SiO₂/4H-SiC structure (polar faces) after nitridation, Si atom (bonded to 4 O at 1.58 to 1.80 Å; 3.0 Å from the defect's centre; 3.8 Å into the amorphous SiO2 from the interface at the Si face (0001) of 4H-SiC) at an O vacancy (charge +2; 5.4 Å into the amorphous SiO2 from the interface at the Si face (0001) of 4H-SiC) in a stack
functional: HSE06
remark: one small model of the interface; atoms move off their sites
ground-state Si partial charge from intrinsic atomic orbitals: 1.85 e

InCd₃ (No. 221), relaxed using the r2SCAN functional
functional: PBEsol
remark: the lattice has imaginary phonons at 295 K in one or more functionals
ρ₀λ product (constant mean free path approximation): 8.62 ×10⁻¹⁶ Ω m²

polar orthorhombic (Pca2_1) HfO₂, Gd on 12.5% of cation sites, Si on 6.25% of cation sites, compensating O vacancies on 3.12% of O sites, fully relaxed Hf₂₆Gd₄Si₂O₆₂ supercell, one special quasi-random structure
functional: r2SCAN+rVV10
remark: the polar phase is strongly distorted; functionals disagree widely
mean static dielectric constant at fixed strain: 34.7
static relative permittivity ε_r along the long axis a at constant strain: 19.0
static dielectric constant along b at fixed strain: 33.7
static dielectric constant parallel to the polarization axis c at constant strain: 51.3

W single atom on pristine 2D hexagonal bilayer SiO₂, free-standing, where the adatom comes to rest
functional: r2SCAN+rVV10
net Bader charge of W: 0.07 e
Hirshfeld atomic spin moment, W: 5.74 μB
spin moment of the whole cell (N↑ − N↓): 6 μB
minimum W–O distance: 3.53 angstrom
minimum W–Si distance: 4.20 angstrom

alpha-Si3N4 (P31c), B on Si's site, on the 6c site with 4 N neighbours at a mean 1.73 Å
functional: r2SCAN with HSE06 band edges
remark: this method missed its lab check
upper limit of the stable charge-state range: 1 e
lower end of the stable charge-state range: -1 e

rutile TiO₂–SnO₂ with (110) superlattice ordering, 1 and 1 cation planes in turn, stress-free, space group Pm, the ideal rutile cell's axes a ≤ b, single domain at 0 K and fixed strain
functional: r2SCAN+rVV10 with PBEsol's Born charges and ε∞
remark: this method missed its lab check; the cell is polar, so this may be a frozen ferroelectric's response; undoped rutile TiO2 comes out much too soft
relative permittivity perpendicular to the layers, evaluated between ±1 MV/cm: 22.9
electric-field-induced polarisation along the stacking direction at 1 MV/cm: 1.94 μC cm⁻²
capacitive energy density with an electric field of 1 MV/cm across the layers: 0.97 J/cm³

wurtzite Ga₀.₇₅Sc₀.₂₅N doped with 16.7% Y on the cation sites, fully relaxed Ga₂₈Sc₁₂Y₈N₄₈ supercell, one special quasi-random structure
functional: HSE06
remark: not checked against measurements
low-frequency dielectric constant for E ⊥ c, clamped cell: 11.01
ε_∥(0) for E ∥ c at fixed strain: 14.97

amorphous InGa₃Zn₂O₈ capped with amorphous HfO₂, Ga atom (bonded to 3 O at 1.82 to 1.84 Å and 1 N at 1.86 Å; bonded to the added N; 6.8 Å into the amorphous InGa3Zn2O8 from the interface) at an O vacancy with added N (charge -1; 6.2 Å into the amorphous InGa3Zn2O8 from the interface) in a stack
functional: r2SCAN ΔSCF on HSE06 geometries
remark: atoms' shifts narrowly missed their lab check; one small model of the interface; includes a wider rearrangement of the stack
Ga 2p chemical shift from the average binding energy in the bulk-like region of the amorphous InGa₃Zn₂O₈ in the absence of the defect: -0.83 eV

4H-SiC (P63mc), Be on Si's site next to interstitial O, 4H polytype, charge -2, Cs symmetry, local vibrational mode: the 3rd highest of 5, mostly of atoms other than the defect's O and Be, in a phonon gap
functional: r2SCAN
remark: its lab check passed, but had no case like this
mode frequency (harmonic): 697 cm^-1
harmonic vibrational frequency with ¹⁸O substituted for ¹⁶O at the defect O atom: 696 cm^-1

SiOCH, modeled as methylated amorphous SiO₂ with 2.8 Si-CH₃ and 1.4 OH per nm², reaction O-H* + Si(nPr)Cl3 → O-Si(nPr)Cl2* + HCl (Si(nPr)Cl3 = trichloro(propyl)silane), 1.45 nm² supercell, gas pressure 10 Pa
functional: transition-state theory on rev-vdW-DF2//r2SCAN+rVV10
remark: this method missed its lab check on sticking probabilities; one patch of a glass that a learned potential made; the slab may have a lower form
Arrhenius activation energy at 250 °C, relative to the adsorbed state: 1.08 eV
common logarithm of the forward reaction rate coefficient (per second, from the adsorbed state) at 250 °C: 0.7
log10 of the back-reaction rate constant in s⁻¹ at 250 °C: -1.7
log10 of the reactive sticking probability at 250 °C: -11.7

a-InGaO (In:Ga = 1:5), In atom (bonded to 6 O; 3.91 Å from the defect) at an O vacancy (charge 0; the missing O was bonded to 3 Ga; nearest metals Ga at 1.5 Å, Ga at 1.6 Å, Ga at 2.2 Å, Ga at 3.5 Å and Ga at 3.9 Å)
functional: HSE06 on r2SCAN geometries
remark: such values missed their lab check, which had only other elements; a learned potential made the glass
C_Q (e²qQ/h) of ¹¹⁵In: 137 MHz

W₂N (No. 141), relaxed using the r2SCAN functional
functional: HSE06
remark: the lattice has imaginary phonons at 295 K in one or more functionals
resistivity–mean free path product for transport along a, constant-λ approximation: 8.30 ×10⁻¹⁶ Ω m²
ρλ along the c axis at constant λ: 10.8 ×10⁻¹⁶ Ω m²
resistivity-mean free path product ρλ in the constant-λ approximation (from the orientationally averaged conductivity): 8.99 ×10⁻¹⁶ Ω m²